DFT results

With r²SCAN, we obtain for CrIn₂Te₃S (space group Pmmn) a ΔHf of -0.47 eV/atom. With r²SCAN, we obtain for TiNb3S6 (space group P6322) a ΔHf of -1.47 eV/atom. Calculations on Ga₂IrZr (space group Cmcm) with r²SCAN yield a ΔHf of -0.77 eV/atom. Calculations on PtPb₂Br₆ (space group P2₁/c) with r2SCAN+rVV10 yield a ΔHf of -0.75 eV/atom. With r2SCAN+rVV10, we obtain for CrRb₄AsP₂ (space group I4/m) a ΔHf of -0.44 eV/atom. Calculations on IrOsTa₃B₂ (space group Amm2) with GGA-PBE yield a ΔHf of -0.59 eV/atom. Calculations on Cu₂BaS₄ (space group P4₂/mnm) with r²SCAN yield a ΔHf of -0.70 eV/atom. Calculations on Sc3NiCuSi (space group P21/m) (no spin) with r²SCAN yield a ΔHf of -0.52 eV/atom. Calculations on K3Te7 (space group C2/m) with r²SCAN yield a ΔHf of -0.60 eV/atom. Calculations on Tl₃Gd₇C₂ (space group Cmmm) with r²SCAN yield a ΔHf of -0.47 eV/atom. With GGA-PBE, we obtain for double perovskite RuLa₂NaO₆ a ΔHf of -2.37 eV/atom. With r2SCAN+rVV10, we obtain for CuNa₂BP₂ (space group Ibam) a ΔHf of -0.23 eV/atom. Calculations on Fe₂MnAs₃ (space group P6₃/mmc) with r²SCAN yield a ΔHf of -0.16 eV/atom. Calculations on AlNi₂Mn₂ (space group I4/mmm) with r2SCAN+rVV10 yield a ΔHf of -0.39 eV/atom. With r²SCAN, we obtain for Be₆Ir₃Os₄Re₂ (space group I4/mmm) a ΔHf of -0.33 eV/atom. As measured, MgSO4 (Cmcm) has a formation enthalpy of -1284.9 kJ/mol (298 K). With GGA-PBE, we obtain for magnesium sulfate (MgSO₄) (space group F4̄3m) a ΔHf of -1.89 eV/atom.